the reactant complex (RC) of the protolysis RuO(NH2)2F2(g) + NH3(g) → RuO(NH2)3F(g) + HF(g) (spin singlet) was studied in ωB97X-D3(BJ), where its ruthenium–fluorine distance for the bond that the reaction cleaves equals 1.90 angstrom, its MBO(Ru–F) for the bond broken during the reaction equals 0.73, its hydrogen–nitrogen distance for the bond that the reaction cleaves equals 1.02 angstrom, its MBO(H–N) for the bond broken during the reaction equals 0.98, its Ru–N distance (bond formed in the reaction) equals 4.10 angstrom and its Ru–N Mayer BO (bond made in the reaction) equals 0.00.